DFT results

1. H-covered NbN(100) at a coverage of 7.7 H atoms/nm², starting from the clean surface, 0.78 nm² cell: r2SCAN+rVV10 (remark: a rebuilt layer, which a real surface needn't reach) E_vac − EF 3.00 eV, work function shift with respect to the unmodified surface -0.18 eV
2. Cl adsorbed on clean Co(0001), coverage 4.8 nm⁻², 0.63 nm² cell: RPBE//r2SCAN+rVV10 (remark: r2SCAN+rVV10 missed its lab check on level shifts) E_vac − EF 4.89 eV, work function shift with respect to the unmodified surface 0.07 eV
3. O adsorbed on clean Pd(111), coverage 1.3 nm⁻², 0.79 nm² cell: rev-vdW-DF2//r2SCAN+rVV10 (remark: its electronic state is in doubt; r2SCAN+rVV10 missed its lab check on level shifts; r2SCAN+rVV10's magnetism here may be an artefact) E_vac − EF 5.65 eV, work function shift with respect to the unmodified surface 0.15 eV
4. W2N (I41/amd), freestanding 1.18 nm thick membrane with (001) surface orientation, made, 18 atomic layers, both faces W-terminated and cut 0.14 Å above the next N layer: RPBE on rescaled r2SCAN geometries (remark: this method missed its lab check on elements' work functions) electron work function 3.85 eV
5. Ru2Si (Pnma), freestanding 0.7 nm thick membrane with (100) surface orientation, made, 16 atomic layers, both faces Ru-terminated and cut 0.18 Å above the next Si layer: RPBE on rescaled r2SCAN geometries (remark: this method missed its lab check on elements' work functions) electron work function 4.40 eV
6. AuAl2 (Fm-3m), freestanding 1.04 nm thick membrane with (111) surface orientation, made, 9 atomic layers, both faces Al-terminated and cut 0.87 Å above the next Au layer: RPBE on rescaled r2SCAN geometries (remark: this method missed its lab check on elements' work functions) electron work function 4.05 eV
7. Rh(100) surface with an ethylcyclopentadienyl adlayer, 1.82 nm² cell: rev-vdW-DF2 Φ at 2.2 adsorbates per nm² 3.82 eV, q_Bader per adsorbate (average, 2.2 nm⁻²) -0.28 e, Φ at 2.8 adsorbates per nm² 3.71 eV, q_Bader per adsorbate (average, 2.8 nm⁻²) -0.31 e
8. Ni2Al3 (P-3m1), freestanding 0.76 nm thick membrane with (10-10) surface orientation, made, 7 atomic layers, both faces Al-terminated: r²SCAN (remark: this method missed its lab check on elements' work functions) electron work function 4.05 eV
9. ZrSi2 (Cmcm), freestanding 0.55 nm thick membrane with (001) surface orientation, made, 3 atomic layers: PBEsol on rescaled r2SCAN geometries (remark: this method missed its lab check on elements' work functions) electron work function 4.34 eV
10. PtAl (P213), freestanding 1.22 nm thick membrane with (100) surface orientation, made, 10 atomic layers, both faces Al/Pt-terminated and cut 0.92 Å above the next Al/Pt layer, with 4.2 H atoms/nm² adsorbed in an ordered layer on the top face: RPBE on rescaled r2SCAN geometries (remark: this method missed its lab check on elements' work functions) (Φ_top + Φ_bottom)/2 4.56 eV
11. an adlayer of RuCp on Ru(10-15), 1.69 nm² cell: rev-vdW-DF2 (remark: a lone adsorbate has a lower form) Φ at 0.6 adsorbates per nm² 4.44 eV, q_Bader per adsorbate (average, 0.6 nm⁻²) 0.10 e
12. atomic F overlayer on Al/Cu-terminated η2-CuAl(001) (b < c < a setting), 1.23 nm² cell: rev-vdW-DF2 (remark: the surface itself rearranges; may be far too high, as forms that rebuild the surface were set aside) Φ at 8.1 adsorbates per nm² 5.94 eV, q_Bader per adsorbate (average, 8.1 nm⁻²) -0.89 e
13. initially bare cubic TaN(100), after adsorbing 20.8 H per nm², 0.77 nm² cell: r2SCAN+rVV10 (remark: a rebuilt layer, which a real surface needn't reach; r2SCAN+rVV10's magnetism here may be an artefact; the slab may be too thin; the starting surface has a lower form) E_vac − EF 4.33 eV, work function shift with respect to the unmodified surface 1.21 eV
14. an adlayer of atomic I on Al/Cu-terminated θ-CuAl2(101), 1.41 nm² cell: rev-vdW-DF2 (remark: the surface itself rearranges) Φ at 5.7 adsorbates per nm² 4.68 eV, q_Bader per adsorbate (average, 5.7 nm⁻²) -0.56 e, Φ at 7.1 adsorbates per nm² 4.86 eV, q_Bader per adsorbate (average, 7.1 nm⁻²) -0.55 e
15. initially clean ZrN(100) with 1.2 nm⁻² of N replaced, each by 3 F, 0.84 nm² cell: RPBE//r2SCAN+rVV10 E_vac − EF 3.42 eV, work function shift with respect to the unmodified surface 1.30 eV
16. restructured form of adsorbate-free C54-TiSi2(001) after adsorbing 3.8 O per nm², 1.57 nm² cell: r2SCAN+rVV10 (remark: a rebuilt layer, which a real surface needn't reach) E_vac − EF 4.54 eV, work function shift with respect to the unmodified surface 0.04 eV
17. TaAs (I41md), freestanding 1.17 nm thick membrane with (001) surface orientation, made, 8 atomic layers, unlike faces with the top one Ta-terminated, with 8.4 N atoms/nm² adsorbed in an ordered layer on the top face: RPBE on rescaled r2SCAN geometries (remark: this method missed its lab check on elements' work functions) (Φ_top + Φ_bottom)/2 5.77 eV
18. an adlayer of MoO3 on Mo(111), 1.2 nm² cell: rev-vdW-DF2 (remark: at best metastable in rev-vdW-DF2) Φ at 5.0 adsorbates per nm² 5.95 eV, q_Bader per adsorbate (average, 5.0 nm⁻²) -1.29 e
19. N(CH3)2(ads) on RuAl(110), mixed Al–Ru termination, 1.01 nm² cell: rev-vdW-DF2 (remark: at best metastable in rev-vdW-DF2; a forced packing, past saturation) Φ at 7.9 adsorbates per nm² 2.75 eV, q_Bader per adsorbate (average, 7.9 nm⁻²) -0.73 e
20. HfSi2 (Cmcm), free-standing 0.97 nm thick (010) film, 6 atomic layers, both faces Si-terminated and cut 2.10 Å above the next Hf layer: RPBE on rescaled r2SCAN geometries (remark: this method missed its lab check on elements' work functions) electron work function 5.17 eV
21. NbP (I41md), freestanding 1.09 nm thick membrane with (112) surface orientation, made, 10 atomic layers, unlike faces with the top one Nb-terminated, with 3.4 H atoms/nm² adsorbed in an ordered layer on the top face: r²SCAN (remark: this method missed its lab check on elements' work functions; magnetic here, unlike the bulk, perhaps spuriously) (Φ_top + Φ_bottom)/2 4.22 eV
22. TaSi2 (P6222), freestanding 0.37 nm thick membrane with (10-10) surface orientation, made, 5 atomic layers, both faces Si-terminated and cut 0.66 Å above the next Si layer: r²SCAN (remark: this method missed its lab check on elements' work functions) electron work function 4.50 eV
23. N adsorbed on clean Nb(110), coverage 9.8 nm⁻², 0.92 nm² cell: RPBE//r2SCAN+rVV10 (remark: a rebuilt layer, which a real surface needn't reach; r2SCAN+rVV10 missed its lab check on level shifts) E_vac − EF 3.60 eV, work function shift with respect to the unmodified surface -0.79 eV
24. Os (P63/mmc), freestanding 0.65 nm thick membrane with (0001) surface orientation, made, 3 atomic layers, with 7.7 H atoms/nm² adsorbed in an ordered layer on the top face: r²SCAN (remark: this method missed its lab check on elements' work functions) (Φ_top + Φ_bottom)/2 5.20 eV